Simulation summary

With r²SCAN, we obtain for Mo substituting for Bi in BaBi2O6 (space group Fddd) (1 in 8) a lattice constant a of 7.916 Å, a lattice constant b of 8.100 Å, a lattice constant c of 19.27 Å, a mean distance from the doped site to its 6 nearest neighbours of 1.936 Å and a change in volume per atom of -1.157 %.
With r²SCAN, we obtain for NiBaGe (space group P4/nmm) a lattice constant a of 4.132 Å, a lattice constant c of 9.869 Å, a density of 5.294 g/cm³, a mean distance to the nearest neighbour of 2.691 Å and a shortest distance between two atoms of 2.353 Å.
With HSE06, we obtain for Ga3Al19In2Sb24 (space group P31m) (close pair) a lattice constant a of 7.565 Å, a lattice constant c of 28.78 Å and a shortest distance between the two In atoms of 4.368 Å.
Calculations on a Ru atom occupying an Ir lattice site (Ru_Ir) in IrSr3LiO6 (space group R-3c) (sublattice concentration 1/4) with r²SCAN yield a lattice constant a of 9.633 Å, a lattice constant c of 11.11 Å, a mean distance from the doped site to its 6 nearest neighbours of 1.967 Å and a change in volume per atom of 0.014 %.
With r²SCAN, we obtain for a Cd atom occupying an Ag lattice site (Cd_Ag) (site 1 of 3) in Ag5Pt3 (space group R-3m) (sublattice concentration 1/20) a lattice constant a of 5.660 Å, a lattice constant c of 14.14 Å, a mean distance from the doped site to its 12 nearest neighbours of 2.855 Å and a change in volume per atom of 0.314 %.
With r²SCAN, we obtain for a Cu atom occupying an Al lattice site (Cu_Al) in CaF2-type platinum dialuminide (sublattice concentration 1/16) a lattice constant a of 5.893 Å, a mean distance from the doped site to its 4 nearest neighbours of 2.583 Å and a change in volume per atom of -0.550 %.
With HSE06, we obtain for TlRbS (space group P3m1) a lattice constant a of 4.365 Å and a lattice constant c of 6.440 Å.
With r²SCAN, we obtain for a Mn atom occupying a Ta lattice site (Mn_Ta) in Cr2Ta (space group Fd-3m) (sublattice concentration 1/8) a lattice constant a of 6.869 Å, a mean distance from the doped site to its 16 nearest neighbours of 2.857 Å and a change in volume per atom of -1.033 %.
Calculations on CuY2S (space group P21/m) with r²SCAN yield a lattice constant a of 3.894 Å, a lattice constant b of 3.932 Å, a lattice constant c of 11.43 Å, a density of 5.263 g/cm³, a mean distance to the nearest neighbour of 2.707 Å and a mean distance from Cu to its 2 nearest neighbours of 2.569 Å.
With r²SCAN, we obtain for a P atom occupying a C lattice site (P_C) in aluminum tetraoxycarbide (space group Cmc21) (sublattice concentration 1/6) a lattice constant a of 5.809 Å, a lattice constant b of 8.596 Å, a lattice constant c of 9.234 Å, a mean distance from the doped site to its 4 nearest neighbours of 2.265 Å and a change in volume per atom of 3.479 %.
Calculations on Cu2Pt2Y (space group I4/mmm) with r²SCAN yield a lattice constant a of 3.771 Å, a lattice constant c of 12.11 Å, a density of 11.70 g/cm³, a mean distance to the nearest neighbour of 2.629 Å and a shortest distance between two atoms of 2.542 Å.
With r²SCAN, we obtain for a Sb atom occupying a Ti lattice site (Sb_Ti) (15-fold site) in Mn5Si3-type pentatitanium trisilicide (sublattice concentration 1/20) a lattice constant a of 7.465 Å, a lattice constant c of 5.129 Å, a mean distance from the doped site to its 15 nearest neighbours of 3.057 Å and a change in volume per atom of 0.989 %.
With r²SCAN, we obtain for a Sb atom occupying a Ca lattice site (Sb_Ca) in Lu2CaO4 (space group Cmcm) (sublattice concentration 1/4) a lattice constant a of 3.263 Å, a lattice constant b of 10.81 Å, a lattice constant c of 10.89 Å, a mean distance from the doped site to its 6 nearest neighbours of 2.620 Å and a change in volume per atom of 2.943 %.
With r²SCAN, we obtain for a Se atom occupying a C lattice site (Se_C) (next to 3 Nb and 3 Ti) in Nb3TiC2N2 (space group R3m) (sublattice concentration 1/8) a lattice constant a of 3.159 Å, a lattice constant c of 31.05 Å, a mean distance from the doped site to its 6 nearest neighbours of 2.467 Å and a change in volume per atom of 3.922 %.
Calculations on PdWNb6 (space group I4/mmm) with r²SCAN yield a lattice constant a of 4.607 Å and a lattice constant c of 13.08 Å.
With r²SCAN, we obtain for Ga5InSr3Ba2 (space group P-6m2) a lattice constant a of 5.905 Å and a lattice constant c of 10.74 Å.
With r²SCAN, we obtain for LaPt4Ag (space group F-43m) a lattice constant a of 7.637 Å.
With r2SCAN+rVV10, we obtain for RhMnSe4 (space group P2/m) a lattice constant a of 5.316 Å, a lattice constant b of 3.650 Å, a lattice constant c of 6.189 Å, a density of 6.551 g/cm³, a mean distance to the nearest neighbour of 2.482 Å and a β of the conventional cell of 90.27 °.
With r²SCAN, we obtain for rock-salt ScSe (space group Fm-3m) a lattice constant a of 5.460 Å. As measured, it has a = 5.398 Å (NaCl type, 298 K).
With r2SCAN+D3(BJ), we obtain for Sb substituting for Mo in WMoS2Te2 (space group P21/m) (1 in 4) a lattice constant a of 5.997 Å, a lattice constant b of 3.335 Å, a lattice constant c of 14.38 Å, a mean distance from the doped site to its 3 nearest neighbours of 2.634 Å and a change in volume per atom of 2.166 %.
Calculations on a Zr atom occupying a vanadium lattice site (Zr_V) in A15 NiV3 (sublattice concentration 1/24) with r²SCAN yield a lattice constant a of 4.669 Å, a mean distance from the doped site to its 14 nearest neighbours of 2.783 Å and a change in volume per atom of 2.179 %.
Calculations on Na10Pd5S9O (space group Cm) (close pair) with HSE06 yield a lattice constant a of 10.37 Å, a lattice constant b of 17.48 Å, a lattice constant c of 10.74 Å and a shortest distance between the two O atoms of 2.712 Å.
With r²SCAN, we obtain for a Sn atom occupying a Ta lattice site (Sn_Ta) (site 2 of 2) in orthorhombic tantalum(V) nitride (sublattice concentration 1/18) a lattice constant a of 3.876 Å, a lattice constant b of 10.31 Å, a lattice constant c of 10.30 Å, a mean distance from the doped site to its 6 nearest neighbours of 2.161 Å and a change in volume per atom of 0.655 %.
Calculations on CuGe2P3 (space group Cc) with r²SCAN yield a lattice constant a of 6.535 Å, a lattice constant b of 11.35 Å, a lattice constant c of 6.551 Å, a density of 4.369 g/cm³, a mean distance to the nearest neighbour of 2.268 Å and a β of the conventional cell of 109.2 °. Measurements on CuGe2P3 (phase not stated) find a density of 4.318 g/cm³.